{"formula": "Cu6MnO8", "sg": "Fm-3m, No. 225", "xc": "r²SCAN+U", "G-modulus [GPa]": 34.7, "Young's modulus E [GPa]": 96.6, "Poisson's ratio σ": 0.39, "ρ_calc [g/cc]": 5.06, "bulk modulus [GPa]": 150, "universal anisotropic index": 0.09}
{"formula": "Zr4IrSi", "sg": "P4/mcc, No. 124", "xc": "DFT-r2SCAN", "unscreened Drude plasma frequency ħω_p [eV]": 2.54, "lowest of the three principal unscreened plasma energies [eV]": 2.35, "lowest plasmon energy [eV]": 15.77, "plasmonic quality factor −ε_1/ε_2 at 633 nm": 0.09, "fraction of incident sunlight absorbed by an opaque specimen [%]": 41, "fraction of daylight transmitted by a 10-nm-thick film [%]": 25}